DFT results

- magnesium cadmium zinc telluride Mg₂Cd₄ZnTe₇ in No. 160: DFT-r2SCAN electron effective mass 0.14 m0
- Au₂Al₂SSe₃ in No. 5: DFT (LDA) electron effective mass 0.31 m0
- Cu₂MnSiSe₄ in No. 42: DFT-PBEsol (remark: doubtful) electron effective mass 0.28 m0
- Li₄Ge₄AsP₃ in No. 160: DFT-r2SCAN electron effective mass 0.30 m0
- BaSr₂CaSe₂S₂ in No. 10: optB88-vdW (remark: doubtful) electron effective mass 0.40 m0
- Cs₄Si₂As₃P in No. 8: r2SCAN+D4 electron effective mass 0.60 m0
- radium barium oxide Ra₃BaO₄ in No. 65: r2SCAN+D4 (remark: doubtful) electron effective mass 0.50 m0
- Li₅PS in No. 123: BEEF-vdW electron effective mass 0.51 m0
- barium silver bismuth selenide BaAgBiSe₃ in No. 11: HISS electron effective mass 0.29 m0
- cesium rubidium bismuth fluoride CsRbBi₂F₈ in No. 5: DFT-PBEsol (remark: doubtful) electron effective mass 1.24 m0
- calcium bismuth niobium oxide Ca₂BiNbO₆ in No. 12: DFT-PBEsol electron effective mass 0.47 m0
- rubidium lithium magnesium telluride RbLiMgTe₂ in No. 119: DFT-PBEsol electron effective mass 0.20 m0
- In₂Ga₃AsP₄ in No. 160: DFT-PBEsol (remark: doubtful: the gap is so narrow that the bands may be inverted) electron effective mass 0.05 m0
- Al₆GaP₄As₃ in No. 160: r2SCAN+D3(BJ)-ATM electron effective mass 0.34 m0
- Ga₅P₂As₂Sb in No. 44: DFT-r2SCAN electron effective mass 0.07 m0
- Rb₂Na₄Ag₂S₃O in No. 6: r2SCAN+D3(BJ) electron effective mass 0.58 m0